{"formula": "BN", "sg": "F-43m", "case": "Sr_B defect, using elemental reference phases for the atomic chemical potentials", "xc": "r2SCAN with HSE06 band edges", "remark": "not converged with the cell's size; not checked against measurements", "defect formation energy E^f for a mid-gap Fermi level [eV]": 14.56, "stable charge state q at midgap EF [e]": -1}